Cd₃SSeTe(100) surface in Imm2 (6.6 Å thick) was studied in r2SCAN (remark: doubtful: it includes the strain energy of another functional's geometry), where its specific surface energy equals 0.36 J/m2.

Within PBEsol, substitutional antimony on the tellurium site (Sb_Te) (7-fold site) in MnNa₆Te₄ in P6₃mc (6.25% Sb doping) is found to have a calculated widest DOS gap near the Fermi level E_F of 0.949 eV and a calculated E_gap (HOMO-LUMO) of 0.000 eV.

Within LDA, Ta₃Hf₂(110) surface in C2/m (8.8 Å thick) is found to have an average distance from each atom to its closest neighbor of 2.693 Å, a vertical distance between the film's topmost and bottommost nuclei of 7.369 Å and a minimum distance between any two atoms of 2.609 Å.

The (100) surface of TiPtSi2 in Pmn21 (4.0 Å film) was studied in SevenNet-l3i5 (machine-learned potential), where its specific surface energy equals 1.16 J/m2.

Within PBEsol, the (10-10) surface of Pb4S3Se in R-3m (6.1 Å film) is found to have a calculated min. direct gap of 0.465 eV.

The neutral magnesium vacancy (V_Mg) in ordered Mg₀.₂₅Zn₀.₇₅O in Amm2 (32-site supercell, all Δμ = 0 relative to the elemental phases) was studied in SevenNet-l3i5 (machine-learned potential), where its formation enthalpy equals 7.71 eV.

Within PBEsol, GaBP₂(112̄0) surface in P3m1 (3.5 Å thick) is found to have a specific surface energy of 0.55 J/m2.

Substitutional nickel on the iridium site (Ni_Ir) in Co₂Ir in P3̄m1 (12.5% Ni doping, -0.8% biaxial strain in the (0001) plane) was studied in PBEsol, where its unit-cell parameter a equals 2.589 Å, its unit-cell edge length c equals 12.14 Å, its average of the 12 shortest interatomic distances from the doping site equals 2.605 Å and its lattice volume change on a per-atom basis equals -0.444 %.

CuAu-ordered In₀.₅Ga₀.₅Sb was studied in PBE+D3(BJ) (remark: doubtful), where its arithmetic mean of the Voigt and Reuss shear moduli equals 21.14 GPa, its E_VRH equals 54.84 GPa, its C11 equals 74.04 GPa, its C12 equals 26.22 GPa, its C13 equals 34.11 GPa and its C33 equals 67.92 GPa.

An ultrathin sheet of 2H-niobium disulphide in P6₃/mmc (1L) was studied in r2SCAN, where its workfunction equals 6.18 eV.

A (112̄0)-oriented slab of ordered Ga₀.₅Al₀.₅As (~8 Å slab cut parallel to {110} of the cubic parent structure, with P occupying the outermost As sites) was studied in LDA, where its IP equals 5.58 eV.

Substitutional zinc on the gallium site (Zn_Ga) (next to 4 As) in GaInPAs in P3m1 (sublattice concentration 1/9) was studied in PBE+D3(BJ), where its calculated widest DOS gap near the Fermi level E_F equals 0.260 eV and its calculated E_gap (HOMO-LUMO) equals 0.000 eV.